* YPdSi (P6_3/mmc, no. 194): r2SCAN (remark: doubtful: it relaxed to a cell whose proportions differ from the given one's by over 8%) ΔH_f -1.00 eV atom⁻¹
* C14H10Ga2Cl4O4 (P-1): HSE06+D3(BJ) ΔH_f -0.50 eV atom⁻¹
* Sr2Cu2BiSb (P-4m2, no. 115): PBEsol ΔH_f -0.49 eV atom⁻¹
* CaYCu4 (F-43m, no. 216): PET-MAD-S 1.6 (machine-learned potential) ΔH_f -0.10 eV atom⁻¹
* TiFe5 (F-43m, no. 216): HSE06 (remark: doubtful: it includes the strain energy of another functional's geometry) ΔH_f -0.09 eV atom⁻¹
* Pb3RuFe2O9 (P4/mmm, no. 123): rMS-RPBEl (remark: doubtful) ΔH_f -0.89 eV atom⁻¹
* Pd4In (Imma, no. 74): PET-OMat-S (machine-learned potential) ΔH_f -0.31 eV atom⁻¹
* Bi2S2Te (Immm): PBEsol ΔH_f -0.25 eV atom⁻¹